Compound	System	Method	Remark	Lower limit of log_10[R_uptake(Mo(110))/R_uptake(Si3N4)] at 250 °C	Lower limit of log_10[R_uptake(Mo(110))/R_uptake(Si3N4)] at 400 °C	Lower limit of log_10[R_uptake(Mo(110))/R_uptake(Si3N4)] at 550 °C	Upper estimate of log10 of the uptake rate on Mo(110) relative to Si3N4 at 250 °C	Upper estimate of log10 of the uptake rate on Mo(110) relative to Si3N4 at 400 °C	Upper estimate of log10 of the uptake rate on Mo(110) relative to Si3N4 at 550 °C
uncovered Mo(110) vs. NH2/NH-terminated amorphous Si3N4 (4.3 and 4.3 per nm² respectively)	initial uptake of MoO2Cl2 after the inhibitor methanesulfonic acid (100 Pa; a layer with a one-molecule gap in each cell wherever it stays), P_prec = 10 Pa	transition-state theory on rev-vdW-DF2//r2SCAN+rVV10 (no better than guessing on published processes)	this method missed its lab check on sticking probabilities; first steps on ideal surfaces, not a film's selectivity; one patch of a glass that a learned potential made; the limits are for a further step that takes 1 s or no time; the slab has a lower form; this approach missed its lab check on selectivity; uptake on Mo(110) is rough; uptake on Si3N4 may be too high	-3.6	-5.7	-7.1	8.7	6.8	5.5